With r2SCAN+SOC, we obtain for the (010) facet of Ti₂IrSi₂ (C2/m) (3.9 Å slab) (remark: doubtful: it includes the strain energy of another functional's geometry) a surface formation energy of 2.3 J/m^2.
Calculations on RbNaPtC₆N₆ (P312) with DD-RSH-CAM yield a calculated energy band gap of 10.0 eV.
With DFT (PBEsol), we obtain for BaSr3Ca4Bi4S2 (Amm2) a formation energy of -1.3 eV/atom.
Calculations on Ca4LaSe5 (I4/mmm) with hybrid DFT (HSE06) yield a N(E) within ~0.2 eV of EF of 0.133 states/eV per atom.
With hybrid DFT (HSE06), we obtain for Y₂CoAg (P4/mmm) (remark: doubtful: it includes the strain energy of another functional's geometry) a formation energy of -0.3 eV/atom.
With hybrid DFT (HSE06), we obtain for an As atom occupying a Si lattice site (As(Si)) in V₃C₂Si (P6₃/mmc) (1 out of 8) a N(E) within ~0.4 eV of EF of 0.506 states/eV per atom.
With MACE-MPA-0 (machine-learned potential), we obtain for IrIn₂BiO₈ (Cmmm) (remark: not the ground state) a cell volume per atom of 13 Å3/atom.
With TM, we obtain for Na2LiCoH6 (P-3m1) (remark: doubtful: it includes the strain energy of another functional's geometry) a formation energy of -0.3 eV/atom.
With PET-MAD-S 1.6 (machine-learned potential), we obtain for a neutral Pd-on-Y antisite in YPdBC (P4/nmm) (32-atom cell, from the pure elements) a formation energy of 4.8 eV.
Calculations on IrPd₂Te₆ (P3̄1m) with HISS yield a N(E) within ~0.4 eV of EF of 0.261 states/eV per atom.
Calculations on a neutral Ir vacancy in Ba2IrAgC (P4/mmm) (30-atom cell, from the pure elements) with DFT (LDA) (remark: doubtful: it includes the strain energy of another functional's geometry) yield a formation energy of 2.8 eV.
With r2SCAN+D3(BJ), we obtain for a neutral Se vacancy (site 7 of 7) in Hf3Ta2S3Se7 (P3m1) (45-atom cell) a N(E) within ~0.4 eV of EF of 0.422 states/eV per atom.